DFT results

When ordered PbSe$_{0.25}$Te$_{0.75}$ (space group P4/mmm) (-1.5% biaxial strain in the (110) plane) is calculated with r2SCAN meta-GGA, the calculated E$_g$^dir is 0.572 eV. We ran DD-r2SCANH on HgSb$_2$Te$_2$Cl$_2$ (space group C2/m) and found that its calculated E$_g$^dir is 1.193 eV. When Sb4O2S2TeSe (space group Cm) is calculated with r2SCAN+D3(BJ)+SOC, the calculated E$_g$^dir is 0.865 eV. We ran PBEsol+D3 on K$_5$AuO$_2$S (space group P4/mmm) and found that its calculated E$_g$^dir is 1.698 eV. When cubic cesium potassium antimonide (-3% biaxial strain in the (001) plane, other dimensions held) is calculated with DFT-LDA, the calculated E$_g$^dir is 0.994 eV. In the lab, CsK2Sb (cubic, AlCu2Mn type, Fm-3m) shows a band gap of 1.0 eV (p-type). We ran HSE06 hybrid DFT on ordered BeCd$_{0.5}$Zn$_{1.5}$Te$_3$ (space group P3m1) and found that its calculated E$_g$^dir is 2.228 eV and its hole effective mass (harmonic mean over directions) is 0.395 m0. When YBi$_2$O$_4$Br (space group P4/mmm) is calculated with HSE06 hybrid DFT, the calculated E$_g$^dir is 2.879 eV. When RaMgPH (space group P3m1) (on the lattice of RaMgAsH) is calculated with DD-r2SCANH, the calculated E$_g$^dir is 3.381 eV. We ran r2SCAN meta-GGA on calcium nitride bromide (space group R$\bar{3}$m) and found that its calculated E$_g$^dir is 2.779 eV. We ran HSE06 hybrid DFT on Ge5HfN8 (space group R-3m) and found that its calculated E$_g$^dir is 2.258 eV. We ran MN12-SX on LiSr2NSe (space group P4/mmm) and found that its calculated E$_g$^dir is 1.223 eV. We ran BEEF-vdW on magnesium oxide (space group P3m1) (on the lattice of ZnO) and found that its calculated E$_g$^dir is 3.545 eV. In experiments on unstrained MgO (rock salt, Fm-3m), the band gap is 7.7 eV. We ran rSCAN on Ag$_2$CdGeSeTe$_3$ (space group Cm) (-1% uniaxial strain along [100]) (remark: doubtful: the gap is so narrow that the bands may be crossed or inverted) and found that its calculated E$_g$^dir is 0.183 eV. When ordered Sn$_{0.75}$Ge$_{0.25}$O$_2$ (space group Immm) is calculated with HISS, the calculated E$_g$^dir is 4.053 eV. When SnPtS$_2$TeSe (space group C2/m) is calculated with r2SCAN+D3(BJ), the calculated E$_g$^dir is 1.006 eV. We ran r2SCAN+D3(BJ)-ATM on Ag$_2$ScF$_5$ (space group Immm) and found that its calculated E$_g$^dir is 2.110 eV.